According to r2SCAN+rVV10, Ca3Y2ScTe6 (C2/m) has a formation energy of -1.7 eV/atom.

At the r2SCAN+U+rVV10 level, FeMgBr4 (C2/m, No. 12) shows a nearest neighbours (Fe–Br) of 2.64 Å and a nearest neighbours (Mg–Br) of 2.66 Å.

At the r2SCAN meta-GGA level, VLi2KO4 (I-42m, No. 121) shows a r2SCAN gap without the coupling of 4.20 eV.

At the r2SCAN meta-GGA level, Hf3IrAl3Si2 (P-62m) (remark: metallic, and in good metals electrons carry most of the heat) shows an electronic thermal conductivity by Wiedemann Franz at 300 K of 5.6 W/(m K), a bulk over shear modulus of 2.24, a longitudinal sound speed of 4.95 km/s, a transverse sound speed of 2.62 km/s, a mean sound speed of 2.93 km/s, a Debye temperature of 342 K and a minimum lattice thermal conductivity of 0.88 W/(m K).